{"compound": "monoclinic GeSiN2O", "space_group": "P21", "system": "under biaxial strain of -0.75% in the (010) plane", "method": "MACE-MPA-0 (machine-learned potential)", "strain-induced change in total energy [meV/atom]": 1.004, "average in-plane stress (tensile positive) [GPa]": -1.643}
{"compound": "rock salt ZnO", "system": "under biaxial strain of -0.5% in the (001) plane", "method": "rigid-ion Morse (force field)", "strain-induced change in total energy [meV/atom]": 0.517, "average in-plane stress (tensile positive) [GPa]": -1.854}